Calculations on Zn11CdS2Se10 in P1 (middle pair) with r²SCAN (remark: doubtful: the reference from which the result counts may be unsound) yield a defect pairing energy (negative when pairing is favourable) of -0.110 eV.
Calculations on the Ba-Y-Au-Ga compound Ba₇YAu₂Ga₂ in Cm (intermediate defect pair) with HSE06 (remark: doubtful: it includes the strain energy of another functional's geometry) yield a defect pairing energy (negative when pairing is favourable) of 0.152 eV.
With CHGNet 0.3.0 (machine-learned potential), we obtain for Cr2PtRh5 in P4/mmm (far pair) a defect pairing energy (negative when pairing is favourable) of 0.015 eV.
Calculations on the Sr-Ni-Pt-Ga compound Sr₂NiPt₅Ga₈ in I4/mmm (short dopant–dopant distance) with rev-vdW-DF2 (remark: doubtful: it includes the strain energy of another functional's geometry) yield a defect pairing energy (negative when pairing is favourable) of 0.212 eV.
Calculations on the hafnium molybdenum germanide Hf₁₀MoGe₅ in Pm (intermediate defect pair) with SevenNet-0 (machine-learned potential) yield a defect pairing energy (negative when pairing is favourable) of 0.231 eV.
With AM05, we obtain for the manganese cobalt tungsten germanide Mn₆Co₆WGe₅ in P6̄2m (intermediate defect pair) (remark: doubtful: it includes the strain energy of another functional's geometry) a defect pairing energy (negative when pairing is favourable) of -0.098 eV.
Calculations on the Li-W compound LiW₁₅ in R3̄m (dopants far apart) with r²SCAN (remark: doubtful) yield a defect pairing energy (negative when pairing is favourable) of 0.117 eV.
With PBEsol, we obtain for the beryllium cadmium gallium selenide Be₂Cd₅GaSe₈ in I222 (dopants far apart) (remark: doubtful: the cell, or its vacuum, may be too small for this result) a defect pairing energy (negative when pairing is favourable) of -0.181 eV.